DFT results

With LAK with a full core hole on r²SCAN geometries, we obtain for an O atom (neighbours Ga at 1.83 Å (which has 4 O), Zn at 1.88 Å (3 O), Zn at 1.90 Å (3 O); 3.28 Å from the defect) at an O vacancy (charge 0; the missing O was bonded to 1 In and 2 Zn; nearest metals In at 1.7 Å, Zn at 1.7 Å, Zn at 2.9 Å, Ga at 3.1 Å and Ga at 3.3 Å) in amorphous InGaZnO4 of low density (5.24 g/cm³) (1 eV broadening, energy scale calibrated to ZnO's measured peak) (remark: such values missed their lab check; a learned potential made the glass) an oxygen K-edge photoabsorption onset (defined by σ reaching 0.25 Mb) of 532.35 eV, a center of mass of the O K-edge XAS spectrum between 528 and 548 eV of 538.44 eV, a X-ray absorption peak energy Ep (O K edge, 1st of 2 peaks) of 534.0 eV and an absorption peak position E_peak at the O K edge (peak 2 of 2) of 536.5 eV.
Calculations on a Si vacancy near the interface of nitrided SiO2 on the polar faces of 4H-SiC (3.2 Å into the 4H-SiC from interface 1, the Si face, (0001), of 4H-SiC against nitrided SiO2, at a site bonded to 4 C, Fermi level at the VBM of 4H-SiC, against Si) with r²SCAN (remark: one site in one model; the defect moves or rebonds away from this site; its rebonding leaves an atom further out short of a bond; not checked against measurements) yield a formation energy (q = +2) of 4.76 eV and a formation energy (q = +1) of 5.40 eV.
With r²SCAN+rVV10, we obtain for the reaction NH3(g) + CH3* → NH2* + CH4(g) (exchange with a surface group; the molecule's H atom bonds to the surface group's C atom, and the rest of the molecule stays on the surface) at a surface In atom on otherwise clean InN(10-10) surface (H* on an N next to the site, 1.61 nm² cell) a ZPE contribution to the surface reaction barrier Ea, referenced to the adsorbed reactant of -0.14 eV, a ΔZPE of the transition state relative to the separated reactants of -0.04 eV, a ZPE contribution to the adsorption energy of the precursor state before reaction of 0.10 eV and a difference in zero-point energy between the separated products and the separated reactants (products minus reactants) of 0.03 eV.
Calculations on the gas-phase oxidative addition NbHCp2 + HI → NbH2Cp2I with ωB97X-D3(BJ) yield a ΔS of reaction at 1 bar and 298 K of -177.3 J/(mol K) and a zero-point energy correction to the reaction enthalpy of 20.3 kJ/mol.
With PBEsol on HSE06 geometries, we obtain for an N dangling bond (backed by two Si and one Al) with Se in place of the N (charge +1; spin moment 1 μB; 1.4 Å into the amorphous Si3N4 from the interface at the metal face (0001) of Al0.25Ga0.75N; nearest its centre are Se at 0.0 Å, Si at 2.3 Å and Si at 2.3 Å) in a stack of Si3N4 on the polar planes of Al0.25Ga0.75N (remark: atoms' shifts narrowly missed their lab check; one small model of the interface; its carriers may lie in a trap of the stack's own) a defect-induced N 1s core-level binding energy shift (initial-state approximation, single atom at 3.1 Å from the defect centre, higher-valued of 2 groups there) of 0.41 eV, an initial-state contribution to the defect-induced N 1s binding-energy shift ΔEB of an individual atom 3.2 Å from the defect center (algebraically lower of 2 distinct shifts at that distance) of 0.34 eV, a defect-induced N 1s core-level binding energy shift (initial-state approximation, single atom at 3.2 Å from the defect centre, higher-valued of 2 groups there) of 0.45 eV, an initial-state contribution to the defect-induced Si 2p binding-energy shift of an atom 3.3 Å from the defect's center of 0.45 eV, an initial-state contribution to the defect-induced N 1s binding-energy shift of an atom 3.3 Å from the defect's center of 0.47 eV and a defect-induced initial-state N 1s binding-energy shift for one atom 3.4 Å from the defect center (3rd highest value among 3 site types at that distance) of 0.28 eV.
With r²SCAN ΔSCF on r²SCAN+rVV10 geometries, we obtain for a C atom (in C8H24N4Ta; bonded to 3 H and N; one of 8 alike) of the adsorbed product of the step O-H* + Ta(NMe2)5 → O-Ta(NMe2)4* + HNMe2 on monoclinic ZrO2(001) hydroxylated to 7.5 bridged OH groups/nm² (at a coverage of 0.93/nm²) (remark: not checked against measurements; the product may have lower forms) a C 1s CLS relative to the C bound to 3 H and N in gas-phase PDMAT of -0.37 eV, an initial-state part of the C 1s shift (relative to C bonded to 3 H and N in gaseous Ta(NMe2)5) of 0.63 eV and a final-state (screening) part of the C 1s shift (relative to C bonded to 3 H and N in gaseous Ta(NMe2)5) of -1.00 eV.
With PBEsol ΔSCF on r²SCAN+rVV10 geometries, we obtain for an N atom (bonded to 2 C and Si, and to Cu of the surface; one of 2 alike) of intact adsorbed SiMe2(NMe2)2 on bare Cu(100) surface (at a coverage of 0.99/nm²) (remark: not checked against measurements; the hole is probably overscreened in this small cell) a N 1s CLS (reference: N bonded to 2 C and Si in gaseous BDMADMS, adsorbate-free surface WF added) of 0.56 eV.
Calculations on an O atom (bonded to 1 In, 1 Ga and 1 Zn; 2.74 Å from the defect) at an O vacancy holding one H (charge -1; as H on metal; the missing O was bonded to 4 Zn; nearest metals Zn at 1.8 Å, Zn at 1.9 Å, Zn at 2.1 Å, Zn at 2.1 Å and Ga at 3.5 Å) in amorphous In-Ga-Zn oxide (In:Ga:Zn = 5:1:6) with r²SCAN (remark: not checked against measurements; a learned potential made the glass; it may ionize in a larger cell; metals trap two of the electrons, and in HSE06 such forms are almost never as stable as charge +1; without the cell's charged background, about 0.2 eV higher per unit of positive charge; with the core hole its sign may differ) yield an O 1s BE shift (initial state only) vs. mean O BE of the defect-free film of -0.32 eV and a ΔEB(O 1s, initial state) with respect to the same site in the defect-free cell of -0.18 eV.
Calculations on the first transition state in the aqueous cleavage of the Ge-Si bond of Ge(SiH3)3-SiH3 (a cluster model of SiGe) by acid hydrolysis with H3O⁺ (3 further explicit waters, etchant at 1 mol/L, dissociative path; at this point: Ge-Si breaks and 2 H transfers) with ωB97M-V/SMD//B3LYP-D4 yield a bond order (Wiberg) of the Ge–Si linkage to the departing fragment of 0.48, an IAO partial charge of the central Ge of -0.11 e and an IAO partial charge of the leaving silicon atom of 0.58 e.
Calculations on the reaction cyclo[CCCHCH(O)CHCH]* + O* → cyclo[CCCHCCH(O)CH]* + OH* on Ir(100) with harmonic transition-state theory on r²SCAN+rVV10//rev-vdW-DF2 (remark: the same calculation in rev-vdW-DF2 missed its lab check on barriers) yield a log₁₀(k1/s⁻¹), forward step, per site with θ = 1 for each adsorbed reactant, T = 200 °C of -1.2, a log₁₀(k1/s⁻¹), forward step, per site with θ = 1 for each adsorbed reactant, T = 300 °C of 1.3, a log₁₀(k1/s⁻¹), forward step, per site with θ = 1 for each adsorbed reactant, T = 400 °C of 3.0 and a lg(k_rev/s⁻¹) at 300 °C, site-normalised, unit coverages of 8.8.
Calculations on tantalum diffusing through bulk ruthenium with r²SCAN (remark: this method missed its lab check) yield an Arrhenius activation energy for diffusion, including any point-defect formation term of 5.10 eV.
Calculations on an interstitial Au atom in zircon-type ZrSiO4 (in the energetically most favorable arrangement on its migration route) with GGA-PBEsol (remark: not checked against measurements) yield a lowest of the three principal elastic dipole components, charge +1, Fermi level pinned to the VBM (positive = lattice dilation) of 12.1 eV, a middle principal elastic dipole moment at charge +1, Fermi level at VBM (sign convention: positive expands the crystal) of 18.6 eV and a largest principal value of the elastic dipole tensor in charge state +1 with the Fermi level at the VBM (positive for lattice expansion) of 22.1 eV.
Calculations on a single Ru adatom at a close-packed step of Nb(110) with transition-state theory on RPBE with PBEsol's prefactor (remark: the same calculation in r2SCAN+rVV10 missed its lab check on barriers; the adatom is metastable, as it's lower once it enters or rearranges the surface; the slab's magnetism may be an artefact; the prefactor is assumed, and may be tenfold off) yield an exchange rate per path for step descent at 25 °C of 2000 s⁻¹, an exchange rate per path for step descent at 100 °C of 120000 s⁻¹, an exchange rate per path for step descent at 250 °C of 1.3e+07 s⁻¹ and an exchange rate per path for step descent at 400 °C of 1.8e+08 s⁻¹.
With PBEsol on HSE06 geometries, we obtain for Zr substituting for Hf paired with interstitial O in monoclinic hafnium oxide (P2_1/c) (charge +1, spin 1/2, about C1 symmetry, nucleus: Zr with 8 O at 2.10 to 2.29 Å, part of the defect, 2.18 Å from the atom with the most spin) (remark: this charge is never the stable one; the sign means little, as η is near 1) a CQ(⁹¹Zr) of 33.4 MHz.
With r²SCAN+rVV10, we obtain for a gain peak (mostly the symmetric C-H stretch of CH3 bonded to Si) in the infrared difference spectrum (after less before, reacting groups only, field normal to the surface, 20 cm-1 line width) of the step S-H* + SiMe3(NMe2) → S-SiMe3* + HNMe2 on sphalerite-type ZnS(110) with a 2:1 mix of molecular and dissociated (SH + H) H2S, totaling one molecule per surface Zn (1.2 nm² supercell) (remark: not checked against measurements; the product may have lower forms) a gain in integrated IR intensity per cell, taken as that of one line of matching height of 8.9 km/mol.
Calculations on Pt substituting for Al in wurtzite aluminum nitride (total magnetization (μB): 3 for q = 0, 2 for q = -1) with DD-r²SCAN (remark: such values missed their lab check) yield an emission bandwidth at 0 K for electron capture by a center of charge 0 of 0.44 eV and an emission linewidth at 0 K for hole capture by the -1 charge state of 0.44 eV.